First-principles data

HSE06 run on an O dangling bond (backed by one Ge) with F in place of the O near the interface of GeO2 on Ge(001) (model 2), 4.3 Å into the amorphous GeO2 from interface 2 (remark: one site in one model; not checked against measurements) finished: passivation reaction energy (negative if exothermic) exchanging atoms with F2 molecules and O2 molecules at a Fermi level at mid-gap of Ge = -2.23 eV